clean Si(001)-2×1, with its top layer of Ge, reaction Si2H6(g) → Si2H5* + H* (dissociative adsorption) at the two atoms of one dimer (bare Ge and bare Ge), 2.36 nm² cell; rev-vdW-DF2//r²SCAN+rVV10 (remark: not checked against measurements); precursor-state adsorption energy before reaction (negative = bound): -0.52 eV; ΔE_rxn from the separated reactants to the product: -1.51 eV
amorphous HfO2 with 6.7 OH per 100 Å² of surface, reaction O-H* + Hf(MeCp)2Me(OMe) → O-Hf(MeCp)2Me* + MeOH (Hf(MeCp)2Me(OMe) = methoxo(methyl)bis(methylcyclopentadienyl)hafnium) at a full inhibitor layer of butylphosphonic acid (bound by BuPO3H2 + OH* → PC4H10O3* + H2O; 3.3 per nm²), less one molecule per cell,, 1.19 nm² cell; rev-vdW-DF2//r²SCAN+rVV10 (remark: not checked against measurements; from a constrained structure, not a true saddle; one patch of a glass that a learned potential made); ETS relative to the separated reactants: -0.09 eV; activation energy Ea referenced to the adsorbed state: 0.95 eV; inhibitor-induced shift in transition-state energy (inhibited minus uninhibited surface, each at its best site): 0.40 eV